First-principles data

- La2Pd3Si5 [Ibam]: r²SCAN bare Drude plasma energy 3.34 eV, minimum unscreened plasma energy over polarizations 2.44 eV, lowest plasmon energy 15.23 eV, solar absorptivity of the opaque material 45 %, visible light transmittance of a 10 nm film 26 %, energy width ΔE of the hyperbolic window 0.00 eV
- alpha-MnTe [P63/mmc]: r²SCAN+rVV10 elastic constant C11 91.8 GPa, elastic constant C12 39.6 GPa, elastic constant C13 37.2 GPa, elastic constant C33 96.4 GPa, elastic constant C44 26.4 GPa
- B4 Ir3 Rh2 Y2 [Fmmm]: r²SCAN resistivity–mean free path product along the worst axis 30.9 ×10⁻¹⁶ Ω m²
- Br9 Cs3 Cu2 Sr1 [P-3m1]: HSE highest Cu on-site moment magnitude within atom-centered spheres 0.60 Bohr magnetons